Simulation summary

germanium vacancy (V_Ge) in the vicinity of the Ge(001)-GeO₂ interface, 3.5 Å into Ge from interface 1, 4-fold Ge-coordinated site by HSE06 (remark: one site in one model; one charge is only metastable; a nearby site is lower; a lower state of another sort isn't counted; not converged with the cell's size; this method missed its lab check) -> (0/-1) charge transition level above the a-GeO₂ VBM 3.48 eV, depth of the (0/-1) defect level below the conduction band edge of amorphous GeO₂ 1.71 eV